Simulation summary

Formula; Functional; Formation energy from the elements [eV/atom]
Th2Zn17-type Y2Fe17; r2SCAN; 0.00